subsurface N_i beneath Ni/Si-terminated NiSi(111), axes b < a < c, the most weakly bound atom of an adsorbed layer of 5.2 N atoms/nm² (4 per cell), with the others left on the surface, most stable site 2.15 to 4.3 Å deep by rev-vdW-DF2 (remark: the layer reconstructs the surface, and other reconstructions may be lower) → N vibrational frequency (lowest of three modes, frozen lattice) 323 1/cm, median of the three nitrogen vibration frequencies in the rigid-lattice approximation 490 1/cm, highest of the three vibrational frequencies of N (host atoms fixed) 716 1/cm